- phosphorus adatom on the silicon-terminated NbSi₂(10-12) surface: rev-vdW-DF2 shortest bond from adsorbate P to surface Si 2.24 Å, shortest bond from adsorbate P to surface Nb 2.67 Å
- P* on Si-terminated IrSi(011) (lattice axes b < a < c): rev-vdW-DF2 shortest bond from adsorbate P to surface Si 2.25 Å, shortest bond from adsorbate P to surface Ir 2.49 Å
- PH₃* on Si-terminated PtSi(011) (setting with b < a < c): rev-vdW-DF2 shortest bond from adsorbate P to surface Si 2.29 Å, P-H bond length within the adsorbate 1.42 Å
- phosphorus adatom on the silicon-terminated Mo₃Si(110) surface: rev-vdW-DF2 shortest bond from adsorbate P to surface Si 2.45 Å, shortest bond from adsorbate P to surface Mo 2.49 Å
- atomic P adsorbed on Ni/Si-terminated NiSi(010) (axes b < a < c): rev-vdW-DF2 shortest bond from adsorbate P to surface Si 2.22 Å, shortest bond from adsorbate P to surface Ni 2.27 Å